5-atom tungsten cluster on the (111) surface of rhodium, lowest form found, unreacted with the surface; PBEsol (remark: the same calculation in r2SCAN+rVV10 missed its lab check; rests on an intact structure that is metastable against reacting with the surface); E_b/n relative to isolated adatoms (positive = attractive) 0.43 eV; detachment energy of one atom to an isolated adatom 0.71 eV; energy per metal atom referenced to the bulk phase of the metal 1.45 eV; average binding energy per atom of the supported cluster, free-atom reference (positive = bound) 7.70 eV; dissociation energy into adsorbed 3-atom and 2-atom clusters 1.55 eV
SiH₄* + Br* → SiH₃* + HBr* on Si-terminated Mo₃Si(110); r²SCAN+rVV10//rev-vdW-DF2 (remark: the same calculation in rev-vdW-DF2 missed its lab check); E_a relative to separately adsorbed reactants 1.56 eV
polar orthorhombic (Pca21) ZrO2 with La on 6.25% of the cation sites and H on 3.12% of the anion sites, stress-free, one quasi-random Zr30La2O62H2 cell; r²SCAN+rVV10; crystallographic density 6.029 g/cc; effective polar optical phonon frequency 305 cm-1
Si(001)-(2×1) with all other surface sites capped by H, reaction Cl* + H* → HCl(g) (recombinative desorption) with one atom from each of two neighbouring top atoms that aren't dimerised (SiH-Cl and GeH-H), 2.36 nm² cell; ωB97M-V//r²SCAN+rVV10 with a CCSD(T) cluster correction (remark: r2SCAN+rVV10 missed its lab check on barriers; a lower path may exist); activation barrier 2.26 eV; barrier for the back reaction of the adsorbed products 1.63 eV
shorted metal-ferroelectric-metal structure of Pca2_1 Hf₀.₅Zr₀.₅O₂(111) with Ru(0001) as top and bottom electrodes, 6 cation planes thick, ordered alloy, hcp Ru strained to fit the film, abrupt single-domain model, polarization counted from cubic fluorite, with 1/2 O removed and 1/2 F added for each outermost cation at its top interface, polarized away from the top interface; LDA on r²SCAN+rVV10 geometries (remark: not checked against measurements); change in the top electron barrier on going from the stoichiometric to the off-stoichiometric interface -0.21 eV
isolated slab of 6 cation layers cleaved from bulk brookite TiO₂ parallel to (001), indexed on a 9.2 × 5.4 × 5.1 Å cell, with 2 HF taken up on each face per 50 Å² cell; r²SCAN+rVV10 (remark: not checked against measurements; these methods wrongly put other TiO2 phases below rutile); ΔE vs. bulk rutile (P42/mnm) + free HF at 0 K 31.9 meV per cation; E_rel of the parent bulk (ref. bulk rutile, P42/mnm) -15.8 meV per cation
short-circuited NiSi₂/o-HfO₂/NiSi₂ heterostructure (polar Pca2_1 phase, Ni-terminated electrodes, all layers (001)-oriented), 8 cation planes thick, fluorite-type NiSi2 strained to fit the film, abrupt single-domain model, polarization counted from cubic fluorite; r²SCAN+rVV10 (remark: not checked against measurements); mean out-of-plane polar cation–anion off-centring in the bulk material 0.29 Å
a free-standing (011) film of 8 cation layers cut from monoclinic (P21/c) ZrO2, with 1 NH3 taken up on each face per 38 Å² cell; r²SCAN+rVV10 (remark: not checked against measurements); effective CN in cation plane 1, numbered from the surface inward and averaged over both faces 5.8; effective CN in cation plane 2, numbered from the surface inward and averaged over both faces 6.5; effective CN in cation plane 3, numbered from the surface inward and averaged over both faces 6.8; effective CN in cation plane 4, numbered from the surface inward and averaged over both faces 6.7